First-principles data

Crystal, Symmetry, Theory, Result
Cu2Ac2O5, Pbam, r2SCAN+U, site magnetic moment (max.) 0.59 μ_B; Js 0.00 T; energy change from FM to the most stable non-FM ordering -154 meV per magnetic atom
SrLaZnTl, Cmcm, r2SCAN, V/N 32.3 A^3/atom
(101) PrK2SbS4 surface, P21, r2SCAN+rVV10, E_surf 0.35 J/m²
GeSi2, P-3m1, r2SCAN+rVV10, ΔEf 0.01 eV atom⁻¹